Simulation summary

formula; space group; case; functional; result; experimental value
Li₃CrTcO₅; P1; -; r²SCAN+rVV10; magnetization M 0.0 μB per atom; -
Li₃SnBi₂; I4₁/amd; -; r2SCAN; magnetization M 0.0 μB per atom; -
caesium auride oxide; P6₃/mmc; -; r²SCAN+rVV10; magnetization M 0.0 μB per atom; -
Lu2Re2Si2C; C2/m; -; r2SCAN; "density 11.47 g/cm^3; ΔE vs. competing phases -51 meV/atom; energy of cohesion 6.47 eV atom⁻¹; DOS at the Fermi level 0.49 per eV per atom"; -
PdTiS₂; R3̄m; -; r2SCAN; E_form -1.1 eV atom⁻¹; -
copper monochloride; P4̄3m; -; r2SCAN; "density 4.29 g/cm^3; ΔE vs. competing phases 90 meV/atom; energy of cohesion 3.11 eV atom⁻¹"; "CuCl (F-43m): cohesive energy = 142.7 kcal/mol; CuCl (phase not stated): density = 4.14 g/cm³ (cubic crystals)"
SrCu2ThS4; Pc; -; HSE06; calculated lowest direct bandgap 2.41 eV; -
Pb₂GaTaO₆; R3; -; PBE; magnetization M 0.0 μB per atom; -
LaGaSb₂; C222₁; -; PBE; E_form -0.7 eV atom⁻¹; -
Sr₃Os₂Tc₂O₁₂; C2; pair: Os Tc; a learned potential; "energy cost of the most favorable two-atom site exchange (ML potential) 0.08 eV; ΔE of the lowest-energy competing ordering in a small cell (machine-learning potential) 2 meV/atom"; -
ReOs₆; Pnma; -; r2SCAN; magnetization M 0.0 μB per atom; -
Cs₂RbHgF₅; Pmm2; -; r2SCAN; "density 5.13 g/cm^3; ΔE vs. competing phases 28 meV/atom; energy of cohesion 3.26 eV atom⁻¹"; -